| compound | space group | functional | result |
|---|---|---|---|
| MgCo4(P2O7)4 | P1 | r2SCAN+U | principal component of the electric field gradient at the magnesium site 1.05 ×10²¹ V/m²; Mg-site field-gradient asymmetry parameter 0.86; size of the Mg NMR quadrupolar coupling CQ 5.07 MHz; max. NQR freq. (Mg) 1.37 MHz |
| Y3Pt3In2Sn | Amm2 | r²SCAN | compression modulus 114 GPa |
| DyNiAl2 | Cmcm | r²SCAN | principal component of the electric field gradient at the nickel site 2.96 ×10²¹ V/m²; Ni-site field-gradient asymmetry parameter 0.17; size of the Ni NMR quadrupolar coupling CQ 11.6 MHz; max. NQR freq. (Ni) 5.82 MHz; principal component of the electric field gradient at the aluminum site 2.19 ×10²¹ V/m²; Al-site field-gradient asymmetry parameter 0.16 |
| NaMg4As3 | R-3m | HSE | calculated minimum direct band gap 1.63 eV; calculated electronic band gap Eg with SOC included 1.55 eV |